Simulation summary

We ran r2SCAN+rVV10 on a C atom (in a molecule with no bond to the surface; bonded to 3 H and C; one of 12 alike) of intact adsorbed Hf(OtBu)4 on β-Si₃N₄(0001) termination carrying 6.0 NH₂ + 6.0 NH per nm² (areal coverage of 0.67 per square nanometer) and found that its C–H bond length is 1.09 angstrom, its d(C–C) is 1.53 angstrom and its height along the surface normal, measured from the adsorbate-free slab's topmost heavy atom is 3.1 angstrom.
When atomic Cl adsorbed on Si-terminated NbSi2(10-12) precovered with 6.5 Br per nm² (1.53 nm² cell) is calculated with RPBE//rev-vdW-DF2 (remark: the same calculation in rev-vdW-DF2 missed its lab check on clean surfaces; the surface itself rearranges), the adsorption energy, with more negative values meaning stronger binding is -2.32 eV and the adsorption energy relative to that on the clean surface (positive = destabilized) is 0.90 eV.
When the Sn–Sn complex (SnHf–SnHf) in baddeleyite-type hafnium(IV) oxide (ground-state configuration in each charge state) is calculated with r2SCAN (remark: not checked against measurements), the lowest eigenvalue of the elastic dipole tensor in charge state -2, with the Fermi level at the VBM (positive for lattice expansion) is 14.5 eV, the middle principal elastic dipole moment at charge -2, Fermi level at VBM (sign convention: positive expands the crystal) is 18.3 eV and the most positive principal value of the elastic dipole tensor for charge state -2, Fermi level pinned at the VBM (positive for an expansive defect) is 31.5 eV.
When Si on Zr's site in amorphous ZrB2 (mean over sites) is calculated with PBEsol on r2SCAN geometries (remark: not checked against measurements; a learned potential made the glass; some hops differ from the host atom's; sites were chosen for an easy hop of the host's atom), the solute–vacancy binding energy for an adjacent Zr vacancy (positive = attraction) is 0.24 eV.
When Si (Fd-3m) with V on 3.12% of the Si sites (1.5×10²¹ cm⁻³) (periodic array of neutral dopants, at the undoped r2SCAN lattice, no spin-orbit coupling) is calculated with TASK on r2SCAN geometries (remark: not checked against measurements; its carriers are neither clearly free nor bound; the valence band edge is ill-defined), the energy of the lowest minority-spin VBM-derived level relative to the undoped VBM is -0.753 eV, the minority-spin spectral weight carried by the lowest level arising from the splitting of the valence band maximum (VBM) is 18 %, the energy shift on doping of the second-lowest component of the split valence band maximum in the minority-spin channel is 0.176 eV and the minority-spin spectral weight of the second-lowest VBM sublevel is 73 %.
When an O atom (in HI2OTi; bonded to H and Ti, and to Ti of the surface; donating an H bond to O) of the adsorbed product of the step O-TiI3* + H2O → O-TiI2(OH)* + HI (earlier: TiI4 binds at O-H and loses I as HI) on hydroxylated anatase TiO₂(001) at a terminal OH coverage of 4.7 nm⁻² (areal coverage of 0.78 per square nanometer) is calculated with PBEsol ΔSCF on r2SCAN+rVV10 geometries (remark: its lab check passed, but had no case like this; the real surface's full reconstruction is left out; the product may have lower forms), the O 1s core-level binding energy (CLBE, from the surface's pre-adsorption vacuum level, aligned to one measured peak) is 536.46 eV and the XPS chemical shift of O 1s from the substrate component is 0.77 eV.
When gaseous Ta(NtBu)(NEtMe) (name: (tert-butylimido)(ethylmethylamido)tantalum) is calculated with binary-encounter-Bethe (BEB) theory on G0W0 levels//ωB97X-D3(BJ) (remark: not checked against measurements), the total ionisation cross section σ_ion for 50 eV electrons is 31.3 Å², the total ionisation cross section σ_ion for 70 eV electrons is 32.4 Å², the total ionisation cross section σ_ion for 100 eV electrons is 31.0 Å², the total ionisation cross section σ_ion for 200 eV electrons is 24.2 Å², the total ionisation cross section σ_ion for 500 eV electrons is 14.0 Å² and the total ionisation cross section σ_ion for 1000 eV electrons is 8.45 Å².
We ran r2SCAN molecular dynamics on the recoil ejection of Zn from the surface of bare wurtzite ZnO(10-10) (kick along the outward normal to the Zn atom, which has 3 Zn-O bonds to the surface and lies 0.34 Å below the highest atom, 1.34 nm² cell at 0 K, one trajectory after a recoil of 9.847 eV) and found that its max. Zn restoring force is 4.26 eV/Å, its upward displacement of the Zn atom at maximum force is 1.50 angstrom, its trajectory angle to the surface normal upon detachment of the zinc is 56 °, its lateral kinetic energy of the Zn atom as it clears the surface is 0.76 eV, its kinetic energy in the slab upon escape of the zinc atom is 1.34 eV and its largest substrate-atom displacement u_max at the instant the emitted Zn gets clear is 0.56 angstrom.
We ran LAK on r2SCAN+rVV10 geometries on bromine-doped 2H-WSe₂ (P63/mmc) at a doping level of 3.2×10²⁰ atoms/cm³ (1% Se-site substitution) (layered bulk, neutral dopants in a periodic supercell, undoped r2SCAN+rVV10 lattice parameters, without SOC) (remark: the same calculation in HSE06 missed its lab check) and found that its electron optical mass parallel to c for the rigid-band host at equal carrier concentration is 0.508 m_e and its conductivity effective mass perpendicular to c (pristine host, rigid-band model, same electron density) is 0.561 m_e.
When the As–H complex (As_Ge–Hᵢ) in argutite (germanium(IV) oxide) (charge +1, spin 1/2, about C1 symmetry, nucleus: O with 1 H at 0.99 Å, 2 Ge at 1.95 to 1.98 Å and 1 As at 2.21 Å, 2.21 Å from the atom with the most spin) is calculated with HSE06 (remark: this charge is never the stable one), the a_iso(¹⁷O) is -80.7 MHz, the anisotropic ¹⁷O hyperfine coupling constant b (A∥ = a + 2b) is -15.3 MHz, the ¹⁷O NQCC is 4.39 MHz, the η_EFG is 0.82, the spin-up minus spin-down electron count in the atom's Voronoi cell is 0.089 electrons and the integrated s spin density inside the atomic PAW sphere is 0.009 electrons.
When C trapped at a vacancy of Nb in Nb2N [P-31m] (C next to 5 Nb and 2 N) is calculated with r2SCAN (remark: not checked against measurements; the lowest interstitial has a host atom off its site, which may take a high barrier to reach; in the undisturbed crystal it would dissolve less, bind to vacancies more strongly and perhaps move faster; a site further from the vacancy may bind it more), the Eb of interstitial C to the vacancy (no ZPE, Eb > 0 for attraction) is -0.08 eV and the interstitial C–vacancy binding energy including zero-point energy (positive = attractive) is -0.07 eV.
When gaseous LaCl(OtBu) (name: (tert-butoxo)chlorolanthanum) is calculated with ωB97M-V//ωB97X-D3(BJ) (remark: not checked against measurements), the AEA is 0.95 eV.
When the Ti–C complex (Ti_Si–Cᵢ) in 4H-carborundum (ground-state configuration in each charge state) is calculated with HSE06 (remark: not checked against measurements), the relaxation volume in charge state -1 with the Fermi level at the valence band maximum is 17.0 Å³, the relaxation volume at charge -1, Fermi level at the bottom of the conduction band is 16.6 Å³, the biaxial strain coefficient of the formation energy ((001) plane, tensile strain positive) in charge state -1, Fermi energy at the valence-band maximum is -569 meV/%, the dE_f/dε for uniaxial stress ∥ [100] (ε > 0 in tension, q = -1, EF = E_VBM, min. over orientations) is -288 meV/% and the formation energy change per unit tensile strain under [100] uniaxial stress, highest value over orientations, q = -1, EF at the valence band maximum is -98 meV/%.
When one extra Sr atom in carbon-doped silicon oxide (SiCOH) with a 1:3 methyl-to-Si ratio (charge 0 e, most stable site in each amorphous cell, cell-averaged) is calculated with r2SCAN (remark: this method missed its lab check; the glass is a bond-switching model), the nearest-neighbor distance of Sr is 2.26 angstrom.
When an O atom (bonded to 1 In and 3 Zn at 1.85 to 2.18 Å) in amorphous mixed oxide of indium, gallium and zinc in the atomic proportions 1:3:6 (pristine, quenched model 8) is calculated with r2SCAN with semicore states (remark: such values missed their lab check; a learned potential made the glass), the ¹⁷O quadrupole coupling constant (C_Q) is -1.60 MHz.
We ran LAK ΔSCF on r2SCAN geometries on a metal with a share of the trapped electrons at interstitial H (charge -1; with two electrons trapped on metals) in amorphous mixed oxide of indium, gallium and zinc in the atomic proportions 1:3:2 (remark: not checked against measurements; a learned potential made the glass; some sites include a lasting rearrangement of the glass; most sites are probably less stable than at charge +1) and found that its 1-standard-deviation spread of the Ga 2p XPS chemical shift over the 20 sites at which that atom is gallium is 0.28 eV and its 1-standard-deviation spread of the Zn 2p XPS chemical shift over the 6 sites at which that atom is zinc is 0.29 eV.